Computed values

1. NiSi (Pnma, #62), Ge substitutional on Si, MnP-type, supercell with 96 lattice sites: r2SCAN largest principal component of the elastic dipole tensor P 3.3 eV